First-principles data

W substituting for Zr in ZrTe (P-6m2) (1 in 18) was studied in rev-vdW-DF2 (remark: doubtful: it includes the strain energy of another functional's geometry), where its substitution energy equals 4.35 eV.